Ni2Si0.5Ge0.5O4 in Fd-3m, random solid solution | HSE06 | theoretical E_g 4.43 eV
Cu(BF4)2 (110) surface in C2/m, terminated by F over F and B | r2SCAN+rVV10 | isotropic surface stress f (tensile positive) 0.2 N/m
UFeGa5 (112) surface in P4/mmm, terminated by 2 Ga over UFeGa | r²SCAN | Fe magnetic moment (topmost sites, within atomic spheres) 2.35 μB | U magnetic moment (topmost sites, within atomic spheres) 2.40 μB
CaYAgZn in P4mm, (001) surface, ending in Ag over Y | r²SCAN | work function Φ 4.17 eV
ErCu4Al8 (100) surface in I4/mmm, terminated by Al over Al and 4 Cu | r²SCAN | work function Φ 4.39 eV
molybdenite (MoS2) in P63/mmc, substitutional iodine on the sulfur site | HSE06 | zero-phonon line for hole capture in charge state 0 0.99 eV | reorganisation energy λ for hole capture by a centre of charge 0 0.10 eV | mean phonon energy of the q → q + 1 hole-capture transition with q = 0 32 meV | lower bound on the Huang–Rhys factor S for hole capture in charge state 0 3.3 | classical barrier height E_b for nonradiative h⁺ capture at q = 0 1.89 eV | emission peak energy for radiative hole capture in charge state 0 0.89 eV
PdSeO3 in C2/m, substitutional neodymium on the palladium site, host decomposition products as atomic reservoirs | r2SCAN+rVV10 with HSE06 band edges (remark: further charges may be stable) | formation energy at the VBM for charge state +1 1.33 eV
ScInS2 (0001) surface in R-3m, terminated by half a layer of In over S, from the bulk band edges | r²SCAN | ionisation energy 4.16 eV
Sc4O4S3 (100) surface in Amm2, terminated by half a layer of ScOS over ScO, from the bulk band edges | r²SCAN | ionisation energy 5.17 eV
β-Ga2O3, vacancy-assisted diffusion of substitutional yttrium on gallium sites, q = -3 | r²SCAN (remark: r2SCAN's barrier changed by +0.34 eV from the smaller supercell to the larger, so it may not be converged in the cell's size; In r2SCAN a form with the empty site further from the guest, or the host further rearranged, lies up to 0.2 eV below the lowest compact form) | E_m along [0 1 0] 1.85 eV | highest solute-jump saddle-point energy E_sp 1.32 eV | upper-bound estimate of the (1 0 0) in-plane migration energy barrier 2.58 eV | migration barrier ΔE_m in all three dimensions (upper limit) 2.99 eV
orthorhombic Ba2SiO4 in Pnma, oxygen self-interstitial | r2SCAN with HSE06 band edges (remark: further charges may be stable) | donor level (+/0) above E_v 1.12 eV | donor level (+/0) below E_c 5.30 eV | transition level (0/2-) above E_v 2.95 eV | transition level (0/2-) below E_c 3.47 eV
ZnCN2 in I-42d, nitrogen-on-zinc antisite | DD-RSH-CAM | ZPL of the conduction-band-to-defect transition (initial charge state 0) 4.18 eV | reorganisation energy λ for electron capture by a centre of charge 0 0.71 eV | ⟨ħω⟩ (e⁻ capture, initial q = 0) 56 meV | classical electron capture barrier for charge state 0 4.20 eV | photoluminescence peak energy for radiative recombination of a conduction-band electron with the defect in charge state 0 3.46 eV | PL FWHM (300 K, electron capture, initial charge 0) 0.53 eV